| Crystal | Space group | Case | Functional | Electron affinity χ [eV] |
|---|---|---|---|---|
| PbSnO2 | I-4m2, #119 | 2D slab, number of layers: 1 | vdW-DF2 | 2.2 |